Computed values

crystal  symmetry  case  theory  remark  result
F_O-doped MgZnO2 (Pmc2_1, 1.56% of O sites, 6.6×10^20 cm^-3)  -  ordered alloy, periodic array of neutral dopants, site beside 2 Mg and 2 Zn, at the undoped r2SCAN lattice, site symmetry m, no spin-orbit coupling  LAK on r2SCAN geometries  not checked against measurements; another form is close in energy, and other methods may prefer it  height of the Fermi level above the conduction band bottom in the undoped crystal with the same free-electron density and a uniform neutralising background 0.741 eV
β-silicon nitride  P63/m  Al_Si-C_Si, net spin moment: 0 μB for charge -1, 1 μB for charge -2  r2SCAN  the pair isn't bound at some charges; from an extrapolated curve; such values missed their lab check  relaxation energy in charge state -2, from the equilibrium geometry of charge state -1 2.09 eV; dimensionless Huang–Rhys coupling constant S for the defect relaxing in charge state -2 from its charge -1 geometry 48
amorphous In-Zn oxide (In:Zn = 1:2)  -  Zn atom (bonded to 4 O at 1.88 to 2.11 Å), defect-free, quenched sample 3  LAK on r2SCAN geometries  such values missed their lab check; a learned potential made the glass  ⁶⁷Zn quadrupolar coupling constant C_Q -26.6 MHz
GaN(10-10) surface carrying 12.2 adsorbed chlorine atoms per nm², with no adsorbates beforehand  -  removal of one surface atom as GaCl3(g), 0.99 nm² surface cell  RPBE//r2SCAN+rVV10  not checked against measurements; a rebuilt layer, which a real surface needn't reach; an upper bound  lowest-energy removal cost among the sites examined, any ligands taken off the surface -0.55 eV